Simulation summary

SnSiGe2 (space group Pm) by GFN1-xTB (tight binding) => energy relative to the Pm order with 56% unlike pairs -1.806 meV/atom